{"compound": "LaBa2TaO6", "space_group": "C2/m", "system": "(010) surface, 9.1 Å film", "method": "DFT-PBEsol", "avg. NN distance r_NN [Å]": 2.146, "z_max − z_min of the slab's atomic positions [Å]": 8.512, "shortest interatomic distance [Å]": 1.876}
{"compound": "orthorhombic TaWCN", "space_group": "Pmm2", "method": "DFT-PBE", "enthalpy of formation [eV atom⁻¹]": -0.64}
{"compound": "HfZr", "space_group": "P-6m2", "system": "(11-20) surface, 11.1 Å film", "method": "DFT-PBEsol", "avg. NN distance r_NN [Å]": 3.021, "z_max − z_min of the slab's atomic positions [Å]": 9.256, "shortest interatomic distance [Å]": 2.971}
{"compound": "trigonal BaAg2S2", "space_group": "P-3m1", "system": "(11-20) facet, slab thickness = 8.8 Å", "method": "DFT-PBE", "avg. NN distance r_NN [Å]": 2.665, "z_max − z_min of the slab's atomic positions [Å]": 6.654, "shortest interatomic distance [Å]": 2.509}
{"compound": "trigonal ZrTe2", "space_group": "P-3m1", "system": "2D slab, 1L nanosheet", "method": "DFT (LDA)", "energy of cleavage [J m⁻²]": 0.31}
{"compound": "xenotime-type ScPO4", "system": "(110) facet, slab thickness = 9.4 Å", "method": "DFT-PBE", "avg. NN distance r_NN [Å]": 1.654, "z_max − z_min of the slab's atomic positions [Å]": 8.895, "shortest interatomic distance [Å]": 1.545}
{"compound": "La2YScO6", "space_group": "R3", "method": "SevenNet-l3i5+D3(BJ) (machine-learned potential)", "Debye temperature (elastic) [K]": 429.1}
{"compound": "tetragonal LaCuOSe", "space_group": "P4/nmm", "system": "(100) facet, slab thickness = 8.0 Å", "method": "DFT-r2SCAN", "ionisation energy [eV]": 3.64}
{"compound": "monoclinic In2Si2O7", "space_group": "C2/m", "system": "(110) facet, slab thickness = 10.5 Å", "method": "DFT-PBE", "surface energy σ [J m⁻²]": 0.77}
{"compound": "orthorhombic TiMo", "space_group": "Cmmm", "system": "(010) facet, slab thickness = 18.4 Å", "method": "DFT-PBE", "remark": "doubtful: it includes the strain energy of another functional's geometry", "surface energy σ [J m⁻²]": 2.18}
{"compound": "orthorhombic GeSi5", "space_group": "Imm2", "system": "neutral Si vacancy (V_Si) (next to 2 Ge and 2 Si), cell size N_atoms = 30", "method": "DFT-PBEsol", "mean outward NN displacement Δr around the defect [Å]": -0.278, "largest displacement of a host atom [Å]": 0.432}
{"compound": "Pb2SSe", "space_group": "P3m1", "system": "(11-20) surface, 8.4 Å film", "method": "optB88-vdW", "remark": "doubtful: it includes the strain energy of another functional's geometry", "surface energy σ [J m⁻²]": 0.49}
{"compound": "trigonal NbW2MoS8", "space_group": "P3m1", "system": "neutral S vacancy (V_S) (site 5 of 8), cell size N_atoms = 36", "method": "vdW-DF-cx", "density of states within about 0.4 eV of the Fermi energy [states/eV per atom]": 0.254}
{"compound": "trigonal SrGa2H2", "space_group": "P-3m1", "system": "Ba-on-Sr substitution (Ba_Sr), substituted fraction x = 1/8", "method": "DFT-PBE", "cell parameter a [Å]": 4.451, "unit-cell edge length c [Å]": 4.769, "⟨d⟩ from the doped site to its 6 NNs [Å]": 2.709, "atomic volume change ΔΩ/Ω_0 [%]": 1.473}
{"compound": "Ir3Te4Se4", "space_group": "P-1", "system": "neutral Se interstitial, 33-atom cell", "method": "DFT-PBEsol", "density of states within about 0.4 eV of the Fermi energy [states/eV per atom]": 0.445}
{"compound": "orthorhombic ordered Zr0.5Ti0.5Si2", "space_group": "Amm2", "system": "(010) facet, slab thickness = 7.2 Å", "method": "DFT-PBEsol", "E_vac − E_F [eV]": 4.42}